- tetragonal TaZn8(100) surface (I4/mmm), 8.2 Å thick layer: PBEsol surface energy γ 1.06 J/m^2
- tetragonal RhPt(100) surface (P4/nmm), 10.9 Å thick layer: HSE06 (remark: doubtful: it includes the strain energy of another functional's geometry) surface energy γ 2.35 J/m^2
- tetragonal BaAlSiF(100) surface (P4/nmm), 16.8 Å thick layer: LDA (remark: doubtful: it includes the strain energy of another functional's geometry) surface energy γ 0.79 J/m^2
- tetragonal Y2Ti2O5S2(101) surface (I4/mmm), 3.7 Å thick layer: PBEsol surface energy γ 0.77 J/m^2
- hexagonal BaSn3(0001) surface (P6_3/mmc), 10.8 Å thick layer: r²SCAN surface energy γ 0.33 J/m^2
- tetragonal Na3SbS4(001) surface (P-42_1c), 10.8 Å thick layer: MACE-MPA-0 (machine-learned potential) surface energy γ 0.24 J/m^2
- alpha-YSF (P4/nmm), (100) surface, 3.7 Å film: HSE06 surface energy γ 0.41 J/m^2
- tetragonal GeSiC(100) surface (I-4m2), 10.0 Å thick layer: OFR2 (remark: doubtful: it includes the strain energy of another functional's geometry) surface energy γ 1.35 J/m^2